Calculated properties

Calculations on InAl3N2As2 in P3m1 (at a pressure of 10 GPa) with PBEsol yield a softest optical mode frequency at q = 0 (negative if unstable) of 32.70 1/cm.

Calculations on CaMnSi2O6 in R-3 (under uniaxial strain of -3% in the [11-20] direction, other dimensions fixed) with r2SCAN yield a softest optical mode frequency at q = 0 (negative if unstable) of 127.7 1/cm.